Simulation summary

According to r2SCAN, CsCu5S3 (Pmma, #51) has a net magnetic moment of 0.00 μB/atom.